Simulation summary

Q: What does HISS+SOC give for an atomically thin sheet of Sb2Te5 in C2/m, no. 12 (3 layers)?
A: The conduction band minimum below the vacuum level is 4.4 eV.

Q: What does TASK give for SnHfS3Se(110) surface in Imm2, no. 44 (15.6 Å film)?
A: The conduction band minimum below the vacuum level is 5.0 eV.

Task: estimate the r2SCAN+D3(BJ)-ATM result for Cd2Mg2Se3Te(11-20) surface in R3m, no. 160 (4.3 Å film).
Answer: conduction band minimum below the vacuum level 3.3 eV

Q: What does DFT-HSE06 give for AuBa2O2I(11-20) surface in R-3m, no. 166 (6.5 Å film)?
A: The conduction band minimum below the vacuum level is 1.7 eV.

Task: estimate the DFT-PBEsol result for the (110) surface of InAl2As3 in Cmc21 (12.3 Å film).
Answer: conduction band minimum below the vacuum level 3.9 eV

Task: estimate the HISS result for an atomically thin sheet of PtS2Cl2 in C2/m, no. 12 (3 layers).
Answer: conduction band minimum below the vacuum level 6.1 eV

Q: What does DFT-PBEsol give for CdK2Cl4(100) surface in C2/m, no. 12 (22.9 Å film)?
A: The conduction band minimum below the vacuum level is 2.4 eV.

Q: What does DFT-r2SCAN give for NiCs2Br5(100) surface in I4mm, no. 107 (11.3 Å film)?
A: The conduction band minimum below the vacuum level is 5.7 eV.

Q: What does DFT-PBEsol give for the (11-20) surface of Cd2ZnSe3 in P3m1 (8.4 Å film)?
A: The conduction band minimum below the vacuum level is 4.2 eV.

Q: What does DFT (LDA) give for a (10-10)-oriented surface of cesium hexachlorostannate (Cs2SnCl6) in P-3m1, no. 164 (18.7 Å film)?
A: The conduction band minimum below the vacuum level is 3.8 eV.

Task: estimate the DFT-HSE06 result for YLaAsSb(11-20) surface in R3m, no. 160 (6.5 Å film).
Answer: conduction band minimum below the vacuum level 3.5 eV

Q: What does r2SCAN+rVV10 give for a (001)-oriented surface of hafnium(IV) nitride (Hf3N4) in C2/m, no. 12 (10.8 Å film)?
A: The conduction band minimum below the vacuum level is 3.5 eV.